Calculated properties

[a collision-limit estimate on CCSD(T)//PBE0-D3(BJ)] gas-phase reaction AlH3(NEtMe2) → AlH3 + NEtMe2 (remark: not checked against measurements): maximum possible log10 k∞ at 200 °C, k∞ in s⁻¹ = 3.1, maximum possible log10 k∞ at 300 °C, k∞ in s⁻¹ = 5.6, maximum possible log10 k∞ at 400 °C, k∞ in s⁻¹ = 7.4